BaSr2Mg3 intermetallic in P4/mmm by DFT-r2SCAN => principal EFG component Vzz at the Ba site -3.02 ×10²¹ V/m², Ba-site field-gradient asymmetry parameter 0.00, magnitude of the Ba quadrupole coupling constant 17.2 MHz, highest ν_NQR(Ba) 8.61 MHz, principal EFG component Vzz at the Sr site 0.78 ×10²¹ V/m², Sr-site field-gradient asymmetry parameter 0.00
cesium manganese vanadium oxide Cs3Mn3V4O16 in P-1 by DFT-HSE06 => largest unsigned sphere-projected magnetic moment among manganese sites 3.35 μB
potassium lead titanium bromide KPb2TiBr8 in P-1 by r2SCAN+U+rVV10 => saturation magnetization 0.031 T
sodium actinium niobium nitride NaAcNbN3 in C2/c by DFT-r2SCAN => average volume per atom 15.1 Å³/atom
strontium copper rhenium nitride Sr2CuReN4 in P21/m by DFT-r2SCAN => average Sr Bader charge 1.53 e, average Cu Bader charge 0.58 e, average Re Bader charge 2.15 e, average N Bader charge -1.45 e
Y2IrCu2 intermetallic in C2/c by DFT-r2SCAN => Y 4d orbital occupancy per atom 2.1, occupied Y 4d band center relative to the Fermi level -2.38 eV, Ir 5d orbital occupancy per atom 8.2, occupied Ir 5d band center relative to the Fermi level -2.66 eV, Cu 3d orbital occupancy per atom 9.7, occupied Cu 3d band center relative to the Fermi level -3.22 eV
Y8GaTe4S3 in R-3m by r2SCAN+rVV10 => lightness (L*) 63, color coordinate a* 8, colour coordinate b* 3, CIE 1976 a,b chroma 9
Cr3RhIr4 intermetallic in I4/mmm by DFT-r2SCAN => highest spin moment in any atom-centred sphere 2.61 μB
Y3Pt2Au intermetallic in Cmmm by DFT-r2SCAN => optical reflectivity R at 450 nm 31 %, optical reflectivity R at 550 nm 42 %, optical reflectivity R at 633 nm 43 %, optical reflectivity R at 650 nm 44 %
TaMn4Ru intermetallic in F-43m by DFT-r2SCAN => avg. Bader vol. (Ta) 14.7 Å3, avg. Bader vol. (Mn) 11.8 Å3, avg. Bader vol. (Ru) 18.2 Å3
potassium lead plutonium chloride K2PbPuCl8 in Pmmm by r2SCAN+rVV10 => conduction-band effective mass 9.30 m_0
sodium holmium hafnium sulfide Na3Ho3HfS8 in R-3m by r2SCAN shifted to the HSE06 gap => ordinary refractive index at 589 nm 2.46, n (E ∥ c, λ = 589 nm) 2.25
SrRhPdSnSb in P4/nmm by DFT-r2SCAN => principal EFG component Vzz at the Sb site -1.91 ×10²¹ V/m², Sb-site field-gradient asymmetry parameter 0.00, magnitude of the Sb quadrupole coupling constant 25.1 MHz, highest ν_NQR(Sb) 7.54 MHz
neodymium promethium nitride Nd5Pm3N8 in R-3m by DFT-r2SCAN => in-plane (ab) hole effective mass 0.45 m_0, hole effective mass along the c axis 0.44 m_0
TlV2O4(IO3)3 in Ima2 by r2SCAN shifted to the HSE06 gap => RI at 589 nm (along a) 2.61, real part of the refractive index for E ∥ b at 589 nm 2.24, n (E ∥ c, λ = 589 nm) 2.23
MgPd2Ga2 in P4/mbm by DFT-r2SCAN => optical reflectivity R at 450 nm 63 %, optical reflectivity R at 550 nm 62 %, optical reflectivity R at 633 nm 62 %, optical reflectivity R at 650 nm 62 %
strontium zinc silicide Sr3Zn2Si4 in C2/m by DFT-r2SCAN => resistivity–mean free path product along the worst axis 141 ×10⁻¹⁶ Ω m²
Co2(TeO3)F2 in Pnma by r2SCAN+U => O 2p orbital occupancy per atom 5.1, occupied O 2p band centre relative to the VBM -3.20 eV, F 2p orbital occupancy per atom 5.7, occupied F 2p band centre relative to the VBM -4.32 eV
Mn2Si in Immm by DFT-r2SCAN => second-order elastic constant C11 182 GPa, second-order elastic constant C12 44.7 GPa, second-order elastic constant C13 35.2 GPa, second-order elastic constant C22 148 GPa, second-order elastic constant C23 40.4 GPa, second-order elastic constant C33 247 GPa
MgCuSi2As4 in I-4 by DFT-r2SCAN => optical reflectivity R at 450 nm 38 %, optical reflectivity R at 550 nm 31 %, optical reflectivity R at 633 nm 25 %, optical reflectivity R at 650 nm 24 %
C15H12BF4N3O in P-1 by r2SCAN+rVV10 shifted to the HSE06 gap => refractive index for 589 nm light polarised at an angle of 43° to the a-axis 1.52, RI at 589 nm (20° from the c axis) 2.08, index of refraction at 589 nm along a principal axis tilted 26° from b 2.23
yttrium scandium niobium germanide YScNb2Ge2 in P4mm by DFT-r2SCAN => average Y Bader charge 1.56 e, average Sc Bader charge 1.45 e, average Nb Bader charge 0.40 e, average Ge Bader charge -1.90 e
CoAu2Zn5 intermetallic in I4/mmm by DFT-r2SCAN => avg. Bader vol. (Co) 13.1 Å3, avg. Bader vol. (Au) 19.7 Å3, avg. Bader vol. (Zn) 12.4 Å3
Hf4Ru3Rh in I4/mmm by DFT-r2SCAN => E_f -0.86 eV per atom